Calculated properties

## LaRh2As2 [P4/nmm]
r²SCAN results
shear elastic modulus: 51.7 GPa
elastic modulus (E): 138 GPa
Poisson's ratio (μ): 0.34
crystallographic density Dx: 8.81 g cm⁻³
bulk modulus (K): 141 GPa
universal anisotropy: 0.39

## MnFe2Pt5 [Cmmm]
r²SCAN results
mean Bader charge on manganese atoms: 0.99 e
mean Bader charge on iron atoms: 0.93 e
mean Bader charge on platinum atoms: -0.57 e